Calculations on the activated complex in the gas-phase protolytic reaction between Ga(CH3)2Cl and HCl that yields Ga(CH3)Cl2 and CH4 (reaction path with spin multiplicity 1) with ωB97X-D3(BJ) yield a bond-forming H···C distance of 1.54 Å and a Mayer bond order of the forming H-C bond of 0.28.

With ωB97X-D3(BJ), we obtain for the product complex of the gas-phase protolysis MnCp2 + CH3SH → Mn(CH3S)Cp + CpH (sextet) a H–C distance (bond formed in the reaction) of 1.10 Å and a Mayer bond order (MBO) of the H–C bond created during the reaction of 0.91.

Calculations on the transition state of the gas-phase protolysis Ir(CH2CHCHCH2)Cp + HCOOH → Ir(CH2CHCHCH2)(HCOO) + CpH (reaction path with spin multiplicity 1) with ωB97X-D3(BJ) yield a bond-forming H···C distance of 1.40 Å and a Mayer bond order of the forming H-C bond of 0.46.

With ωB97X-D3(BJ), we obtain for the transition state of the gas-phase protolysis MoCp2Cl2 + HI → MoCpCl2I + CpH (step 1 of 2 on the triplet surface) a H–C distance (bond formed in the reaction) of 1.38 Å and a Mayer bond order (MBO) of the H–C bond created during the reaction of 0.41.

With ωB97X-D3(BJ), we obtain for the transition state of the gas-phase protolysis SiClF2CH3 + HF → SiClF3 + CH4 (singlet path) a bond-forming H···C distance of 1.33 Å and a Mayer bond order of the forming H-C bond of 0.43.